Compound & Symmetry & Functional & Volume [Å³/atom] \\
\hline
Zr5Mn5Si6 & P31m & MACE-MPA-0 (machine-learned potential) & 16 \\
Ti2MoCN2 & P-3m1 & GGA-PBEsol & 10 \\